Calculated properties

## WC in R3m
rev-vdW-DF2 results
unit-cell edge length a: 2.953 Å
unit-cell edge length c: 16.63 Å
density ρ: 15.53 g/cm^3
mean distance to the closest neighbouring atom: 2.188 Å
shortest C–neighbor distance in the first coordination shell: 2.172 Å
distance from C to its farthest first-shell neighbor: 2.209 Å
observed: WC (hexagonal, P-6m2): density = 15.8 g/cm³ (X-ray density)

## Sn₂SiGeO₈ in Pmmm
GGA-PBEsol results
me*: 0.23 m₀

## SnP in P6₃/mmc, wurtzite starting geometry
r²SCAN results
calculated bandgap: 0.00 eV

## CoCu in Pm3̄m
EAM (force field) results
cell volume per atom: 11.7 Å3/atom

## ordered AlSe₀.₅S₀.₅ in P6̄m2, (0001)-plane biaxial strain: +4.5%
PBEsol+D3(BJ) results
cell volume per atom: 23.3 Å3/atom

## Nb2S3Se in P3m1
r²SCAN results
remark: doubtful: it includes the strain energy of another functional's geometry
heat of formation: -1.15 eV atom⁻¹

## Pd5Al3 in Pbam, +3% biaxial strain in the (010) plane
PET-OMat-S (machine-learned potential) results
strain-induced change in total energy: 16.19 meV atom⁻¹
avg. in-plane stress (+ = tension): 5.447 GPa

## GeBi₂Te₄, two-dimensional structure
GGA-PBEsol results
calculated minimum direct band gap: 0.571 eV